Computed values

formula; symmetry; case; functional; remark; result
Na5Sn2; R-3m; (0001) surface; RPBE; relaxed again to a volume 10% larger than its try's; "E_ads(O) from RPBE -0.35 eV; RPBE Ead(OH) -1.63 eV; E_ads(O) − E_ads(OH) (RPBE) 1.28 eV"
(001) Gd5Ni2Bi surface; #140; -; RPBE; -; E_ads(O) from RPBE -2.699 eV
(111) Mn3Ni20P6 surface; #225; slab: large; RPBE; -; E_ads(O) from RPBE 0.04 eV
(112) YRhIn5 surface; #123; slab: large; RPBE; -; "E_ads(O) from RPBE -0.85 eV; RPBE Ead(CO) -1.45 eV; E_ads(O) − E_ads(CO) (RPBE) 0.595 eV"
CuGeAsSe; R3m; (0001) surface; RPBE; -; E_ads(O) from RPBE 1.12 eV
(114) YCoAsO surface; #129; -; RPBE; -; "E_ads(O) from RPBE -0.01 eV; E_ads(N) from RPBE -0.09 eV; DFT-RPBE ΔΔE_ads(N − O) -0.079 eV"
(010) La-4310 surface; #64; -; RPBE; -; "E_ads(O) from RPBE 1.647 eV; RPBE Ead(OOH) 3.02 eV; E_ads(O) − E_ads(OOH) (RPBE) -1.37 eV"
Tm2GaGe; P21/m; (10-1) surface; RPBE; -; "E_ads(O) from RPBE -1.49 eV; RPBE Ead(CO) -1.05 eV; E_ads(O) − E_ads(CO) (RPBE) -0.44 eV"
(131) Na3BiNi2O6 surface; #12; -; RPBE; relaxed again to a volume 9% larger than its try's; "E_ads(O) from RPBE 2.601 eV; RPBE Ead(OOH) 3.87 eV; E_ads(O) − E_ads(OOH) (RPBE) -1.27 eV"
(0001) CaLa2Cu2Pb2As4 surface; #164; slab: large; RPBE; -; "E_ads(O) from RPBE 0.205 eV; RPBE Ead(OOH) 2.97 eV; E_ads(O) − E_ads(OOH) (RPBE) -2.77 eV"
Fe3AlSi2; #164; slab: large; RPBE; -; E_ads(O) from RPBE -0.521 eV
Cd2PbAs4; Pnma; (001) surface; RPBE; relaxed again to a volume 9% larger than its try's; "E_ads(O) from RPBE 1.09 eV; RPBE Ead(CO) -0.03 eV; E_ads(O) − E_ads(CO) (RPBE) 1.12 eV"
(110) Heusler Ni2NbAl surface; -; -; RPBE; -; E_ads(O) from RPBE -1.57 eV
(010) CuGeSiP3 surface; #8; -; RPBE; -; E_ads(O) from RPBE 0.22 eV
(130) W7Mo5 surface; #65; -; RPBE; -; E_ads(O) from RPBE -1.51 eV
Sr2Pt5Cu5; Pmmm; (001) surface; RPBE; -; "E_ads(O) from RPBE 0.12 eV; RPBE Ead(CO) -1.31 eV; E_ads(O) − E_ads(CO) (RPBE) 1.43 eV"
Heusler Co2MnGa; Fm-3m; (110) surface, slab: large; RPBE; -; E_ads(O) from RPBE -0.659 eV
(001) Sc5Ga2Sb surface; #140; -; RPBE; -; E_ads(O) from RPBE -3.319 eV
(111) Ti3Zn3N surface; #227; -; RPBE; -; E_ads(O) from RPBE -3.235 eV
(130) ScPt2Si surface; #63; -; RPBE; -; E_ads(O) from RPBE -1.31 eV
(101) β-nickel diarsenide surface; -; -; RPBE; -; "E_ads(O) from RPBE 1.588 eV; RPBE Ead(OOH) 3.88 eV; E_ads(O) − E_ads(OOH) (RPBE) -2.30 eV"
(100) Pb6O(BO3)3Br surface; #57; -; RPBE; relaxed again to an a axis 9% longer than its try's; "E_ads(O) from RPBE 3.00 eV; RPBE Ead(CO) -0.04 eV; E_ads(O) − E_ads(CO) (RPBE) 3.05 eV"
Fe4Al; I4/m; (121) surface; RPBE; -; "E_ads(O) from RPBE -0.70 eV; E_ads(C) from RPBE 1.71 eV; DFT-RPBE ΔΔE_ads(C − O) 2.414 eV"
(011) TaSn2 surface; #70; -; RPBE; -; E_ads(O) from RPBE -1.36 eV
Fe2Co3Ge; P-3m1; (0001) surface; RPBE; -; E_ads(O) from RPBE -0.056 eV
(101) DyPdSn surface; #62; -; RPBE; -; "E_ads(O) from RPBE -1.52 eV; RPBE Ead(CO) -1.14 eV; E_ads(O) − E_ads(CO) (RPBE) -0.379 eV"
(110) AgZn4 surface; #71; -; RPBE; relaxed again to a volume 10% larger than its try's; "E_ads(O) from RPBE 0.41 eV; RPBE Ead(CO) -0.01 eV; E_ads(O) − E_ads(CO) (RPBE) 0.42 eV"
(0001) Bi2Sn3Te6 surface; #166; -; RPBE; -; "E_ads(O) from RPBE 1.99 eV; E_ads(S) from RPBE 1.05 eV; DFT-RPBE ΔΔE_ads(O − S) 0.94 eV"
ScRh3Ga2; #65; -; RPBE; −0.27 eV on another face; E_ads(O) from RPBE 0.68 eV
Fe5Ga; Cmmm; (010) surface; RPBE; -; "E_ads(O) from RPBE -0.72 eV; E_ads(C) from RPBE 1.13 eV; DFT-RPBE ΔΔE_ads(C − O) 1.841 eV"
(02-21) LaMg2Ni9 surface; #166; -; RPBE; -; "E_ads(O) from RPBE -1.30 eV; RPBE Ead(OH) -1.40 eV; E_ads(O) − E_ads(OH) (RPBE) 0.11 eV"
(130) LaNi5P3 surface; #63; -; RPBE; -; "E_ads(O) from RPBE -0.31 eV; E_ads(C) from RPBE 2.51 eV; DFT-RPBE ΔΔE_ads(C − O) 2.82 eV"